rev-vdW-DF2 predicts that Ru(acac)3 adsorbed on B-precovered Ru(10-15) (10.6 B/nm²) (1.69 nm² cell, acac: acetylacetonate) (remark: the surface itself rearranges; the program warned about an electronic state; the search may have missed a lower arrangement of the layer) has a shortest bond from adsorbate C to surface Ru of 2.15 Å, a shortest bond from adsorbate O to surface Ru of 2.15 Å, a longest C-C bond length within the adsorbate of 1.51 Å, a longest Ru-O bond length within the adsorbate of 2.04 Å and a longest C-O bond length within the adsorbate of 1.39 Å.

rev-vdW-DF2 predicts that CHOH adsorbed on Al/Ru-terminated RuAl(110) has a shortest bond from adsorbate C to surface Ru of 2.02 Å, a shortest bond from adsorbate C to surface Al of 2.43 Å, a shortest bond from adsorbate O to surface Al of 1.98 Å, a C-H bond length within the adsorbate of 1.10 Å, a C-O bond length within the adsorbate of 1.55 Å and a O-H bond length within the adsorbate of 0.98 Å.